When La₅Pd₂Al₃ [Cmcm, no. 63] is calculated with r2SCAN, the electrons per atom (filled shells, La 5d) is 2.2, the band centre from the Fermi level (filled shells, La 5d) is -1.52 eV, the electrons per atom (filled shells, La 4f) is 0.1, the band centre from the Fermi level (filled shells, La 4f) is -1.24 eV, the electrons per atom (filled shells, Pd 4d) is 9.2 and the band centre from the Fermi level (filled shells, Pd 4d) is -3.63 eV.
When Mg4Pd2AgAu [R-3m] is calculated with r2SCAN, the interband ε2 (3 eV) is 6.0 and the interband ε2 (5 eV) is 2.8.
We ran r2SCAN on Ni₂RhP [Cmcm, no. 63] and found that its elastic constant (C11) is 316 GPa, its elastic constant (C12) is 200 GPa, its elastic constant (C13) is 193 GPa, its elastic constant (C22) is 367 GPa, its elastic constant (C23) is 184 GPa and its elastic constant (C33) is 293 GPa.
When BaMgZnIn₂ [I4̄m2, no. 119] is calculated with r2SCAN, the field gradient Vzz (In) is -4.12 ×10²¹ V/m², the field gradient's asymmetry (In) is 0.69, the quadrupole coupling size (In) is 76.9 MHz and the highest NQR line (In) is 12.3 MHz.
When ScRuSn [P4/nmm, no. 129] is calculated with r2SCAN, the plasma frequency is 3.58 eV, the rms Fermi velocity is 4.07 ×10⁵ m/s, the resistivity times mean free path is 16.5 ×10⁻¹⁶ Ω m², the lowest plasma frequency is 2.66 eV, the highest plasma frequency is 3.96 eV and the resistivity times mean free path along best axis is 13.5 ×10⁻¹⁶ Ω m².
When Ca₂Ni₄GeSi [P3̄m1, no. 164] is calculated with r2SCAN, the bulk modulus is 86 GPa.
When C₁₀H₁₅AuClOP [P1̄, no. 2] is calculated with HSE06, the calculated least direct gap is 4.68 eV, the calculated band gap with spin-orbit coupling is 4.52 eV and the calculated least direct gap with spin-orbit coupling is 4.60 eV.
When CaCo2B6 [Immm] is calculated with r2SCAN, the quadrupole coupling size (Co) is 26.4 MHz and the highest NQR line (Co) is 5.43 MHz.
When CaMnOSe [Cmc21] is calculated with r2SCAN, the field gradient Vzz (Se) is -4.36 ×10²¹ V/m² and the field gradient's asymmetry (Se) is 0.63.
We ran r2SCAN on CrFeP₂ [Pmc2₁, no. 26] and found that its states at the Fermi level per eV per atom of its element (Cr 3d) is 0.23, its states at the Fermi level per eV per atom of its element (Fe 3d) is 0.23 and its states at the Fermi level per eV per atom of its element (P 3p) is 0.037.
When Ti₁₀Si₃As₃ [P6̄2m, no. 189] is calculated with r2SCAN, the reflectance (450 nm) is 47 %, the reflectance (550 nm) is 54 %, the reflectance (633 nm) is 50 % and the reflectance (650 nm) is 52 %.
When Hf3CrPt12 [P4/mmm] is calculated with r2SCAN, the plasma frequency is 3.10 eV, the rms Fermi velocity is 3.32 ×10⁵ m/s, the resistivity times mean free path is 20.7 ×10⁻¹⁶ Ω m², the lowest plasma frequency is 2.47 eV, the highest plasma frequency is 3.37 eV and the resistivity times mean free path along best axis is 17.2 ×10⁻¹⁶ Ω m².
We ran r²SCAN+U+rVV10 on Ba₂VBr₆ [P2₁/c, no. 14] and found that its energy above hull is 6 meV/atom and its density is 4.71 g/cm³.
When V2CrSi [P42/mmc] is calculated with r2SCAN, the electrons per atom (filled shells, V 3d) is 4.0, the band centre from the Fermi level (filled shells, V 3d) is -1.69 eV, the electrons per atom (filled shells, Cr 3d) is 5.2, the band centre from the Fermi level (filled shells, Cr 3d) is -1.89 eV, the electrons per atom (filled shells, Si 3p) is 3.1 and the band centre from the Fermi level (filled shells, Si 3p) is -3.70 eV.
We ran r2SCAN on VRu₄Ge₃ [I4/mmm, no. 139] and found that its volume is 13.5 Å³ per atom.
We ran r2SCAN on BaZn₂V₂O₈ [P3̄, no. 147] and found that its elastic constant (C11) is 104 GPa, its elastic constant (C12) is 61.2 GPa, its elastic constant (C13) is 57.5 GPa, its elastic constant (C33) is 92.6 GPa, its elastic constant (C44) is 21.0 GPa and its elastic constant (C14) is 6.2 GPa.